At the HSE12 level, a (100) slab of lanthanum tin selenide LaSnSe (P4/nmm, No. 129) (t_film = 8.4 Å) (remark: doubtful) shows a theoretical bandgap energy of 0.32 eV.
At the GW (G₀W₀@r²SCAN) level, the (110) GeTe₂ surface (I4̄2d, No. 122) (t_film = 12.4 Å) shows a theoretical bandgap energy of 0.88 eV. As measured, GeTe2 (phase not stated) has an optical gap of 0.7 eV (film, crystallised by annealing at 200 C, 100 nm thick, Tauc plot).
At the rVV10 level, a (110) slab of titanium tungsten boride TiWB₂ (Amm2, No. 38) (t_film = 6.6 Å) shows a theoretical bandgap energy of 0.00 eV.
At the PBEsol level, a (100) slab of potassium sodium niobium selenide K₂NaNbSe₄ (with a thickness of about 12 Å, orientation given in the ordered crystal's own axes) shows a theoretical bandgap energy of 1.60 eV.
According to r²SCAN+rVV10, a (001) slab of Pt-Pd-Sn compound Pt₂Pd₈Sn (C2/m, No. 12) (t_film = 17.8 Å) has a theoretical bandgap energy of 0.00 eV.
At the TM level, the calcium zinc oxide CaZnO₂ (Pnma, No. 62) shows a theoretical bandgap energy of 2.10 eV.
According to HISS, the (100) Ga₅NAs₄ surface (Imm2, No. 44) (t_film = 3.8 Å) has a theoretical bandgap energy of 2.87 eV.
At the r2SCAN level, a (101̄1) slab of vanadium carbide V₄C₃ (R3̄m, No. 166) (t_film = 12.5 Å) shows a theoretical bandgap energy of 0.00 eV.
According to MS0, a two-dimensional structure of gold iodide AuI (C2/m, No. 12) (4L) has a theoretical bandgap energy of 1.22 eV.
At the HSE06 level, a (112̄0) slab of Nb-Ru compound Nb₂Ru (P3̄m1, No. 164) (t_film = 4.5 Å) shows a theoretical bandgap energy of 0.00 eV.
At the HISS level, a (001) slab of strontium silver germanide Sr₂AgGe₂ (C2/m, No. 12) (t_film = 9.8 Å) shows a theoretical bandgap energy of 0.00 eV.
According to r2SCAN, a (110) slab of cobalt aluminum silicide Co₃Al₂Si (P4/mmm, No. 123) (t_film = 5.9 Å) has a theoretical bandgap energy of 0.00 eV.
At the r2SCAN level, SnSO (P2₁3, No. 198) shows a theoretical bandgap energy of 0.55 eV.
According to HSE03, the Au-Cu-Ni-Sn compound AuCu₂NiSn₂ (C2/m, No. 12) has a theoretical bandgap energy of 0.00 eV.
According to HISS, a (101̄0) slab of molybdenum vanadium carbide MoVC₂ (thickness ~10 Å, B replacing the outermost C atoms) has a theoretical bandgap energy of 0.00 eV.
According to HSE06, the (101̄0) Al₃As₂Sb surface (P6₃mc, No. 186) (t_film = 10.7 Å) has a theoretical bandgap energy of 1.46 eV.
According to r²SCANh, BaSrRhH5 (Imm2) has a theoretical bandgap energy of 1.12 eV.
At the rVV10 level, the hafnium titanium selenide Hf₂TiSe₆ (P3̄1m, No. 162) (remark: doubtful: the gap is so narrow that the bands may be crossed or inverted) shows a theoretical bandgap energy of 0.06 eV.
According to HSE06, the Ta-Nb-W compound Ta₃Nb₂W₅ (P2/m, No. 10) has a theoretical bandgap energy of 0.00 eV.
According to vdW-DF-C09, a (112̄0) slab of Pt-Ag-Cu-Al compound PtAgCu₅Al (R3m, No. 160) (t_film = 8.3 Å) has a theoretical bandgap energy of 0.00 eV.
At the HSE06 level, NaLiWO4 (R3) shows a theoretical bandgap energy of 6.55 eV.
At the r²SCAN+rVV10 level, a (110) slab of Li-Ti-Fe-Pt compound LiTiFePt (F4̄3m, No. 216) (t_film = 6.2 Å) (remark: doubtful) shows a theoretical bandgap energy of 0.00 eV.
At the HSEsol level, a (100) slab of cadmium mercury selenide Cd₄HgSe₅ (I4̄m2, No. 119) (t_film = 8.6 Å) shows a theoretical bandgap energy of 1.88 eV.
According to r2SCAN, Ni5PdFe2 (I4/mmm) has a theoretical bandgap energy of 0.00 eV.